Calculated properties

With r²SCAN ΔSCF on r²SCAN+rVV10 geometries, we obtain for a surface Ta atom (bonded to 5 N and H, and to C of the adsorbate; 0.6 Å below the adsorbate-free surface's top heavy atom; one of 2 alike) beside intact adsorbed AlEt3 on distorted form of the adsorbate-free c-TaN(100) surface (surface coverage 0.65 nm⁻²) (remark: its lab check passed, but had no case like this; the thin slab distorts; the surface is metastable, as it has a lower form; the slab is probably too thin, so it may be 0.4 eV off) a Ta 4f7/2 chemical shift referenced to the substrate's own Ta 4f7/2 line of -0.15 eV, a Ta 4f7/2 initial-state shift vs. the substrate line of -0.25 eV and a final-state relaxation term in BE(Ta 4f7/2) − BE(substrate Ta 4f7/2) of 0.10 eV.